formula; theory; Ti-Cl distance (reacting bond in the first reactant) [Å]; Ti-Cl Mayer bond order (reacting bond in the first reactant); Hirshfeld charge on the Ti in the first reactant [e]
the gas-phase insertion TiCl4 + GeH2 → Ti(GeH2Cl)Cl3; ωB97X-D3(BJ); 2.16; 1.20; 0.42